According to r2SCAN+rVV10, Li and Ta co-doped wurtzite GaN (12.5% and 12.5% of cation sites, respectively) (stress-free, one quasi-random Ga36Li6Ta6N48 cell) has a mean Born effective charge of N (perpendicular to c) of -2.66 e and a mean Born effective charge of N (along c) of -2.91 e.
At the r2SCAN+rVV10 level, wurtzite Al0.67Sc0.33N with La on 4.17% of the cation sites (stress-free, one quasi-random Al30Sc16La2N48 cell) shows a mean Born effective charge of N (perpendicular to c) of -2.83 e and a mean Born effective charge of N (along c) of -2.97 e.
According to r2SCAN+rVV10, Li and Ti co-doped wurtzite AlN (4.17% and 8.33% of cation sites, respectively) (stress-free, one quasi-random Al42Ti4Li2N48 cell) has a mean Born effective charge of N (perpendicular to c) of -2.58 e and a mean Born effective charge of N (along c) of -2.75 e.
At the r2SCAN+rVV10 level, wurtzite Ga<sub>0.75</sub>Sc<sub>0.25</sub>N with 12.5% Y on the cation sublattice (stress-free, one quasi-random Ga30Sc12Y6N48 cell) shows a mean Born effective charge of N (perpendicular to c) of -2.86 e and a mean Born effective charge of N (along c) of -3.04 e.
At the r2SCAN+rVV10 level, Ca and Si co-doped wurtzite AlN (4.17% and 4.17% of cation sites, respectively) (stress-free, one quasi-random Al44Ca2Si2N48 cell) shows a mean Born effective charge of N (perpendicular to c) of -2.55 e and a mean Born effective charge of N (along c) of -2.69 e.
At the r2SCAN+rVV10 level, Li and Ti co-doped wurtzite AlN (2.08% and 4.17% of cation sites, respectively) (stress-free, one quasi-random Al45Ti2LiN48 cell) shows a mean Born effective charge of N (perpendicular to c) of -2.55 e and a mean Born effective charge of N (along c) of -2.72 e.
According to r2SCAN+rVV10, wurtzite Al<sub>0.67</sub>Sc<sub>0.33</sub>N with 2.08% Y on the cation sublattice (stress-free, one quasi-random Al31Sc16YN48 cell) has a mean Born effective charge of N (perpendicular to c) of -2.77 e and a mean Born effective charge of N (along c) of -2.94 e.
At the r2SCAN+rVV10 level, wurtzite Al0.67Sc0.33N with Lu on 4.17% of the cation sites (stress-free, one quasi-random Al30Sc16Lu2N48 cell) shows a mean Born effective charge of N (perpendicular to c) of -2.78 e and a mean Born effective charge of N (along c) of -2.94 e.
At the r2SCAN+rVV10 level, wurtzite Al<sub>0.67</sub>Sc<sub>0.33</sub>N with 8.33% Y on the cation sublattice ((0001) film at -2% biaxial strain, one quasi-random Al28Sc16Y4N48 cell) shows a mean Born effective charge of N (perpendicular to c) of -2.83 e and a mean Born effective charge of N (along c) of -2.94 e.
At the r2SCAN+rVV10 level, Be and Sn co-doped wurtzite AlN (12.5% and 12.5% of cation sites, respectively) (stress-free, one quasi-random Al36Be6Sn6N48 cell) shows a mean Born effective charge of N (perpendicular to c) of -2.54 e and a mean Born effective charge of N (along c) of -2.71 e.
According to r2SCAN+rVV10, w-Al<sub>0.67</sub>Sc<sub>0.33</sub>N with 6.25% Si and 2.08% compensating vacancies on the cation sublattice (stress-free, one quasi-random Al28Sc16Si3N48 cell) has a mean Born effective charge of N (perpendicular to c) of -2.75 e and a mean Born effective charge of N (along c) of -2.91 e.
According to r2SCAN+rVV10, wurtzite Ga<sub>0.75</sub>Sc<sub>0.25</sub>N with 25% Al on the cation sublattice (stress-free, one quasi-random Ga24Sc12Al12N48 cell) has a mean Born effective charge of N (perpendicular to c) of -2.74 e and a mean Born effective charge of N (along c) of -2.90 e.
At the r2SCAN+rVV10 level, Ca and Ti co-doped wurtzite AlN (16.7% and 16.7% of cation sites, respectively) ((0001) film at 0% biaxial strain, one quasi-random Al32Ca8Ti8N48 cell) shows a mean Born effective charge of N (perpendicular to c) of -2.71 e and a mean Born effective charge of N (along c) of -2.83 e.
According to r2SCAN+rVV10, Mg and V co-doped wurtzite AlN (16.7% and 8.33% of cation sites, respectively) (stress-free, one quasi-random Al36Mg8V4N48 cell) has a mean Born effective charge of N (perpendicular to c) of -2.54 e and a mean Born effective charge of N (along c) of -2.71 e.
According to r2SCAN+rVV10, Li and P co-doped wurtzite AlN (12.5% and 12.5% of cation sites, respectively) (stress-free, one quasi-random Al36Li6P6N48 cell) has a mean Born effective charge of N (perpendicular to c) of -2.51 e and a mean Born effective charge of N (along c) of -2.61 e.
According to r2SCAN+rVV10, wurtzite AlN with Mg on 16.7% of the cation sites and Ta on 8.33% of the cation sites ((0001) film at +1% biaxial strain, one quasi-random Al36Mg8Ta4N48 cell) has a mean Born effective charge of N (perpendicular to c) of -2.56 e and a mean Born effective charge of N (along c) of -2.75 e.